Computed values

r2SCAN+rVV10, from the optical spectrum run on Ru5Ir (P-62m) finished: free-carrier plasma frequency ωp = 7.78 eV
r2SCAN, from the optical spectrum run on SmFeCo (Imma) finished: free-carrier plasma frequency ωp = 3.30 eV
r2SCAN, from the optical spectrum run on TiWTc2 (Fm-3m, #225) finished: free-carrier plasma frequency ωp = 4.21 eV
r2SCAN+rVV10, from the optical spectrum run on BaCu2Sn2 (C2/m, #12) finished: free-carrier plasma frequency ωp = 4.10 eV
r2SCAN+rVV10, from the optical spectrum run on ZnSiBi2 (P-4m2, #115) finished: free-carrier plasma frequency ωp = 1.80 eV
r2SCAN, from the optical spectrum run on Ti2SiC (P63/mmc, #194) finished: free-carrier plasma frequency ωp = 4.75 eV
r2SCAN, from the optical spectrum run on Ta2Cu (I4/mmm) finished: free-carrier plasma frequency ωp = 5.13 eV
r2SCAN, from the optical spectrum run on Sc4PSe3 (Cmmm) finished: free-carrier plasma frequency ωp = 3.68 eV
r2SCAN, from the optical spectrum run on Pd2Al13 (I4/m, #87) finished: free-carrier plasma frequency ωp = 6.26 eV
r2SCAN, from the optical spectrum run on Sr2Ga3Sn (Fmmm, #69) finished: free-carrier plasma frequency ωp = 2.25 eV
r2SCAN, from the optical spectrum run on Sr2BiO4 (Pbam, #55) finished: free-carrier plasma frequency ωp = 1.74 eV
r2SCAN, from the optical spectrum run on Y2W2O7 (R3m) finished: free-carrier plasma frequency ωp = 1.10 eV
r2SCAN, from the optical spectrum run on Co7Ni3 (Amm2, #38) finished: free-carrier plasma frequency ωp = 6.91 eV
r2SCAN, from the optical spectrum run on BiU2N2 (I4/mmm) finished: free-carrier plasma frequency ωp = 1.76 eV
r2SCAN+D4, from the optical spectrum run on TiSBr (Pmmn, #59) finished: free-carrier plasma frequency ωp = 1.53 eV
PBEsol, from the optical spectrum run on Ti3Al (P63/mmc), wavelength: 633, thickness: 10 finished: free-carrier plasma frequency ωp = 2.11 eV
r2SCAN, from the optical spectrum run on MnCo5Ga6 (Immm, #71) finished: free-carrier plasma frequency ωp = 2.83 eV
PBEsol, from the optical spectrum run on NbS (P-6m2, #187), wavelength: 633, thickness: 10 finished: free-carrier plasma frequency ωp = 6.24 eV
r2SCAN, from the optical spectrum run on orthorhombic perovskite SrRhO3 finished: free-carrier plasma frequency ωp = 1.88 eV
r2SCAN, from the optical spectrum run on Ho3SnN (Pm-3m, #221) finished: free-carrier plasma frequency ωp = 4.39 eV
r2SCAN, from the optical spectrum run on PrRe4Si2 (Cmmm, #65) finished: free-carrier plasma frequency ωp = 3.59 eV
r2SCAN, from the optical spectrum run on Pd6Ag3Sb (C2/m, #12) finished: free-carrier plasma frequency ωp = 4.45 eV
r2SCAN, from the optical spectrum run on Y3Au7Si4 (Immm, #71) finished: free-carrier plasma frequency ωp = 3.22 eV
r2SCAN, from the optical spectrum run on NaLi6Cu6 (Immm, #71) finished: free-carrier plasma frequency ωp = 5.78 eV
r2SCAN, from the optical spectrum run on L10 CrPt finished: free-carrier plasma frequency ωp = 4.87 eV
r2SCAN, from the optical spectrum run on Sc3SiTe2 (P-3m1) finished: free-carrier plasma frequency ωp = 3.56 eV
r2SCAN, from the optical spectrum run on Co6Si2B (P-62m, #189) finished: free-carrier plasma frequency ωp = 2.18 eV